Calculated properties

HSE06 predicts that GeFBr in C2/m has a calculated band gap of 3.6 eV.
evGW0@r2SCAN gives HgAu2SiS3Se in Cm (on the lattice of Ag2HgSiS3Se) a calculated band gap of 1.2 eV.
HSE06 gives AgAlS2 (silver thioaluminate) in Amm2 a calculated band gap of 0.8 eV. Experiment gives AgAlS2 (chalcopyrite, I-42d) a band gap of 3.13 eV.
LDA predicts that BiCuAg in I4/mmm (on the lattice of AgCuSn) has a calculated band gap of 0.0 eV.
GW (G₀W₀@r2SCAN) predicts that AuCu3S2 in R32 (+3% uniaxial strain along [0001]) (remark: doubtful: the step to a band edge, which was taken from another method's bands, may not hold here) has a calculated band gap of 1.6 eV.
PBEsol gives HfCdSi2O7 in C2 a calculated band gap of 3.6 eV.
B1WC gives F (elemental fluorine) in Pbca a calculated band gap of 5.1 eV.
rMGGAC gives VHf2S6 in R-3 a calculated band gap of 0.0 eV.